DFT results

Formula  System  Method  Remark  Result
interstitial sodium atom at the interface of SiO$_2$ grown on (001)-oriented Si$_{0.75}$Ge$_{0.25}$  1.66×10¹⁴ atoms/cm²  DFT-r2SCAN  energies inside the insulator are largely the cost of charging the slab; a lone dopant may differ; an idealized interface; this method failed its lab check  energy change on moving from the main interface site to an interstitial site in the interior of Si$_{0.75}$Ge$_{0.25}$ 2.16 eV; energy at an interstitial site in the interface with respect to the main interfacial site 0.00 eV; energy change on moving from the main interface site to an interstitial site in the interior of SiO$_2$ 1.01 eV
S in place of Si at the interface of NiSi2(110) on Si(110)  1.59×10¹⁴ per cm²  DFT-HSE06  an idealized interface; the same calculation in r2SCAN failed its lab check  energy on the substitutional site in the interior of Si relative to the main interface site 1.51 eV; site energy when replacing a host atom in the third silicon atomic layer, with the main interface site taken as zero 1.27 eV; energy difference ΔE for Si-site substitution in the first Si atomic layer, measured from the main interface site 0.00 eV; energy at the Si site in bulk NiSi$_2$ relative to the main interface site 1.15 eV
GaAs/Ge(001) heterojunction with Sn replacing an interfacial Ge atom  1.55×10¹⁴ atoms/cm²  DFT-r2SCAN  -  energy on the substitutional site in the interior of Ge relative to the main interface site 0.20 eV; ΔE (substituting for Ge in Ge atomic layer 7, with respect to the main interfacial site) 0.20 eV; site energy when replacing a host atom in the third germanium atomic layer, with the main interface site taken as zero 0.17 eV; energy for Ge-site substitution in the second atomic layer of Ge with respect to the main interfacial site 0.32 eV; energy difference ΔE for Ge-site substitution in the first Ge atomic layer, measured from the main interface site 0.00 eV
Sb in place of Si at the interface of C54-TiSi2(311) on Si(111)  1.3×10¹⁴ per cm²  DFT-r2SCAN  the contact is strongly strained; an idealized interface; this method failed its lab check  energy on the substitutional site in the interior of Si relative to the main interface site 0.86 eV; energy at the substitutional site in the sixth Si atomic layer relative to the main interface site 0.75 eV; site energy when replacing a host atom in the third silicon atomic layer, with the main interface site taken as zero 0.28 eV; energy for Si-site substitution in the second atomic layer of Si with respect to the main interfacial site 0.00 eV; energy difference ΔE for Si-site substitution in the first Si atomic layer, measured from the main interface site 0.20 eV; −E$_{seg}$ for a dopant on the Si site in bulk C54-TiSi$_2$, with E$_{seg}$ = E(main interface site) − E(bulk) 0.51 eV
interstitial hydrogen at the interface of germanium grown on (001)-oriented silicon  1.69×10¹⁴ atoms/cm²  DFT-HSE06  -  E(interstitial in Si interior) − E(main interface site) 0.09 eV; energy at an interstitial site in the interface with respect to the main interfacial site 0.00 eV; E(interstitial in Ge interior) − E(main interface site) 0.25 eV
erbium impurity on the Ti site at the C49 TiSi$_2$(010)/Si$_{0.5}$Ge$_{0.5}$(001) interface  1.62×10¹⁴ atoms/cm²  DFT-r2SCAN  an idealized interface; this method failed its lab check  energy change on moving from the main interface site to an interstitial site in the interior of Si$_{0.5}$Ge$_{0.5}$ 4.04 eV; layer-resolved impurity site energy, titanium site, atomic layer 2 of C49-TiSi$_2$, vs. main interface site 0.00 eV; energy cost of moving the impurity from the main interface site to a substitutional Ti site in the bulk of C49-TiSi$_2$ 1.23 eV
Si(001)/NiSi(001) heterointerface with B atoms occupying Si sites  1.12×10¹⁴ atoms/cm²  DFT-r2SCAN  another sort of site lies lower; the contact is strongly strained; an idealized interface; this method failed its lab check  energy at the Si site in bulk NiSi relative to the main interface site 1.38 eV
C in place of Ge or Si at the interface of Ge on Si(110)  1.59×10¹⁴ per cm²  DFT-HSE06  -  energy on the substitutional site in the interior of Si relative to the main interface site 0.08 eV; site energy when replacing a host atom in the third silicon atomic layer, with the main interface site taken as zero 0.07 eV; energy for Si-site substitution in the second atomic layer of Si with respect to the main interfacial site 0.00 eV; energy on the substitutional site in the interior of Ge relative to the main interface site 0.26 eV
P in place of Si at the interface of NiSi2(111) on Si(111), type B  1.95×10¹⁴ per cm²  DFT-HSE06  a lone dopant may differ; an idealized interface; the same calculation in r2SCAN failed its lab check  energy on the substitutional site in the interior of Si relative to the main interface site 0.58 eV; site energy when replacing a host atom in the third silicon atomic layer, with the main interface site taken as zero 0.29 eV; energy for Si-site substitution in the second atomic layer of Si with respect to the main interfacial site 0.09 eV; energy difference ΔE for Si-site substitution in the first Si atomic layer, measured from the main interface site 0.00 eV; energy at the Si site in bulk NiSi$_2$ relative to the main interface site 0.85 eV
C49-TiSi$_2$(010)/Si(001):Bi_Si, interface site  1.69×10¹⁴ atoms/cm²  DFT-r2SCAN  the contact is strongly strained; a lone dopant may differ; an idealized interface; this method failed its lab check  energy cost of moving the impurity from the main interface site to a substitutional Si site in the bulk of C49-TiSi$_2$ 3.10 eV
Si→Sn substitution at the MoSi$_2$(001)/Si(110) junction interface  1.59×10¹⁴ atoms/cm²  DFT-r2SCAN  the contact is strongly strained; an idealized interface; this method failed its lab check  energy on the substitutional site in the interior of Si relative to the main interface site 0.58 eV; energy on the substitutional site in the fifth atomic layer of Si relative to the main interface site 0.52 eV; energy for Si-site substitution in the second atomic layer of Si with respect to the main interfacial site 0.38 eV; energy difference ΔE for Si-site substitution in the first Si atomic layer, measured from the main interface site 0.00 eV; relative energy when substituting for Si in the first MoSi$_2$ atomic layer (main interface site = 0) 0.42 eV; energy at the Si site in bulk MoSi$_2$ relative to the main interface site 1.83 eV
Ge→Se substitution at the NiGe(010)/Ge(001) junction interface  1.55×10¹⁴ atoms/cm²  DFT-HSE06  an idealized interface; the same calculation in r2SCAN failed its lab check  energy on the substitutional site in the interior of Ge relative to the main interface site 1.61 eV; site energy when replacing a host atom in the third germanium atomic layer, with the main interface site taken as zero 0.76 eV; relative energy when substituting for Ge in the first NiGe atomic layer (main interface site = 0) 0.00 eV; energy at the Ge site in bulk NiGe relative to the main interface site 0.74 eV
Pb in place of Si at the interface of GaP on Si(001)  1.69×10¹⁴ per cm²  DFT-r2SCAN  -  energy on the substitutional site in the interior of Si relative to the main interface site 0.07 eV; ΔE (substituting for Si in Si atomic layer 7, with respect to the main interfacial site) 0.07 eV; site energy when replacing a host atom in the third silicon atomic layer, with the main interface site taken as zero 0.04 eV; energy for Si-site substitution in the second atomic layer of Si with respect to the main interfacial site 0.15 eV; energy difference ΔE for Si-site substitution in the first Si atomic layer, measured from the main interface site 0.00 eV
Cl interstitial at the C54-TiSi$_2$(111)/Si(001) interface  1.12×10¹⁴ atoms/cm²  DFT-r2SCAN  another sort of site lies lower; a lone dopant may differ; an idealized interface; this method failed its lab check  E(interstitial in Si interior) − E(main interface site) 2.83 eV; energy at an interstitial site in the interface with respect to the main interfacial site 0.00 eV; relative energy of a dopant substituting for Si in the 2nd atomic layer of C54 TiSi$_2$ (main interface site = 0) -0.27 eV; energy of the impurity on an interstitial site within the C54-phase TiSi$_2$ interior, measured from the main interface site 4.91 eV; −E$_{seg}$ for a dopant on the Si site in bulk C54-TiSi$_2$, with E$_{seg}$ = E(main interface site) − E(bulk) 1.60 eV
substitutional N on Ge or Si sites at the Si$_{0.5}$Ge$_{0.5}$/Ge(001) interface  1.55×10¹⁴ atoms/cm²  DFT-HSE06  another sort of site lies lower; the alloy is an ordered stand-in  energy on the substitutional site in the interior of Ge relative to the main interface site 0.50 eV; energy at an interstitial site in the interface with respect to the main interfacial site -0.96 eV; energy at the Si site in the second atomic layer of Si$_{0.5}$Ge$_{0.5}$ relative to the main interface site 0.00 eV
B in place of Ge or Si at the interface of Ti5Si3(0001) on Si0.5Ge0.5(111)  1.88×10¹⁴ per cm²  DFT-r2SCAN  another sort of site lies lower; the contact is strongly strained; an idealized interface; this method failed its lab check  energy at the Si site in the second atomic layer of Ti$_5$Si$_3$ relative to the main interface site 0.00 eV; energy change on moving from the main interface site to an interstitial site in the interior of Ti$_5$Si$_3$ -1.02 eV; energy at the Si site in bulk Ti$_5$Si$_3$ relative to the main interface site 2.19 eV